Computed values

We ran PBEsol on r²SCAN geometries on interstitial Sb in amorphous Si2N2O (in the 0 charge state, mean over the most stable site of each cell) (remark: not checked against measurements; a learned potential made the glass; the guest binds to a flaw of the glass in some cells; the glass settled further in some cells) and found that its E_sol (ref. bulk Sb) is 2.62 eV and its E_sol (ref. free Sb atom) is -0.48 eV.

When interstitial Si in 4H-SiC (P63mc) (4H polytype, charge -2, C1 symmetry, local vibrational mode: the 2nd highest of 4 found about its light atoms, mostly of atoms other than the defect's Si) is calculated with PBEsol at r²SCAN's lattice (remark: further local modes may be missing; may lie within the host's longitudinal optical band), the harmonic vibrational wavenumber is 946 cm-1.